Formula  Method  Hf-N distance in the transition state (breaking bond) [Å]  Magnitude of the transition state's imaginary frequency (rigid slab) [cm-1]  Net Bader charge on the adsorbate in the transition state [e]  Zero-point correction to the forward barrier [eV]
Hf(NH)Br* → HfBr* + NH* on Hf/N-terminated HfN(100)  rev-vdW-DF2  3.72  419  -1.14  -0.04